Calculations on CH3CNHC(a) → CH3CNC(a) + H(a) on the Ru(10-15) facet with rev-vdW-DF2 (remark: not checked against measurements) yield a reaction energy with each species adsorbed separately of -0.03 eV.
With rev-vdW-DF2, we obtain for the reaction Mo(EtCp)* → Mo* + (EtCp)* on Mo(110) (remark: this method puts whole depositions too far uphill) a reaction energy with each species adsorbed separately of -0.02 eV.